First-principles data

We ran DD-RSH-CAM on interstitial Ti in wurtzite AlN in P63mc (remark: a lower state may be missing; less sure for a partly filled d or f shell; this method missed its lab check) and found that its transition level above valence band (+4/+3) is 1.16 eV, its transition level below conduction band (+4/+3) is 5.23 eV, its transition level above valence band (+3/+2) is 2.76 eV, its transition level below conduction band (+3/+2) is 3.63 eV, its transition level above valence band (+2/+1) is 4.50 eV and its transition level below conduction band (+2/+1) is 1.89 eV.
We ran HSE06 on AgCd in Pm-3m (r2SCAN lattice parameters and atomic positions) (remark: the lattice has imaginary phonons at 295 K in one or more functionals) and found that its product ρλ of resistivity and mean free path (constant mean free path) is 9.16 ×10⁻¹⁶ Ω m².